Simulation summary

| compound | symmetry | functional | result |
|---|---|---|---|
| SrLaON | P4/mmm | r²SCAN | mean Bader basin volume (Sr) 16.9 Å³; mean Bader basin volume (La) 20.2 Å³; mean Bader basin volume (O) 16.6 Å³; mean Bader basin volume (N) 18.1 Å³ |
| dicalcium stannide | P63/mmc | r²SCAN | mean Bader basin volume (Ca) 16.6 Å³; mean Bader basin volume (Sn) 56.9 Å³ |
| PdPtGe2 | P-3m1 | r²SCAN | mean Bader basin volume (Pd) 17.5 Å³; mean Bader basin volume (Pt) 20.1 Å³; mean Bader basin volume (Ge) 15.3 Å³ |
| calcium sulfite | P21/c | r²SCAN | mean Bader basin volume (Ca) 11.9 Å³; mean Bader basin volume (S) 10.7 Å³; mean Bader basin volume (O) 14.3 Å³ |
| Ta6Nb5Rh | Immm | r²SCAN | mean Bader basin volume (Ta) 17.7 Å³; mean Bader basin volume (Nb) 16.8 Å³; mean Bader basin volume (Rh) 20.5 Å³ |
| KGaZrCl6 | P42nm | r2SCAN+rVV10 | mean Bader basin volume (K) 21.1 Å³; mean Bader basin volume (Ga) 24.1 Å³; mean Bader basin volume (Zr) 11.7 Å³; mean Bader basin volume (Cl) 34.7 Å³ |
| Ni2ZrSi | Cmcm | r²SCAN | mean Bader basin volume (Ni) 14.0 Å³; mean Bader basin volume (Zr) 13.2 Å³; mean Bader basin volume (Si) 13.4 Å³ |
| MgBe2As2 | P-3m1 | r²SCAN | mean Bader basin volume (Mg) 6.1 Å³; mean Bader basin volume (Be) 2.6 Å³; mean Bader basin volume (As) 34.1 Å³ |
| Sr3Pt2Sn7 | Cmmm | r²SCAN | mean Bader basin volume (Sr) 19.9 Å³; mean Bader basin volume (Pt) 28.6 Å³; mean Bader basin volume (Sn) 29.6 Å³ |
| Cs2Ca2NpO6 | C2/m | r2SCAN+U | mean Bader basin volume (Cs) 32.8 Å³; mean Bader basin volume (Ca) 12.3 Å³; mean Bader basin volume (Np) 14.3 Å³; mean Bader basin volume (O) 17.1 Å³ |
| CsGd2CuSe3S | Cmcm | r2SCAN+rVV10 | mean Bader basin volume (Cs) 33.5 Å³; mean Bader basin volume (Gd) 17.6 Å³; mean Bader basin volume (Cu) 14.2 Å³; mean Bader basin volume (Se) 34.1 Å³; mean Bader basin volume (S) 27.5 Å³ |
| CrNi5Rh6 | Cmmm | r²SCAN | mean Bader basin volume (Cr) 9.5 Å³; mean Bader basin volume (Ni) 10.6 Å³; mean Bader basin volume (Rh) 14.7 Å³ |
| Ag2MnTi2S6 | P-31m | r²SCAN | mean Bader basin volume (Ag) 18.3 Å³; mean Bader basin volume (Mn) 10.6 Å³; mean Bader basin volume (Ti) 8.9 Å³; mean Bader basin volume (S) 24.2 Å³ |
| BaFeAgP | P4/nmm | r²SCAN | mean Bader basin volume (Ba) 27.5 Å³; mean Bader basin volume (Fe) 12.1 Å³; mean Bader basin volume (Ag) 26.9 Å³; mean Bader basin volume (P) 24.0 Å³ |
| Ca2PtSi3 | Fmmm | r²SCAN | mean Bader basin volume (Ca) 13.7 Å³; mean Bader basin volume (Pt) 30.7 Å³; mean Bader basin volume (Si) 22.1 Å³ |
| La2PdPt4Ga3 | P-4m2 | r²SCAN | mean Bader basin volume (La) 20.7 Å³; mean Bader basin volume (Pd) 18.8 Å³; mean Bader basin volume (Pt) 23.0 Å³; mean Bader basin volume (Ga) 14.0 Å³ |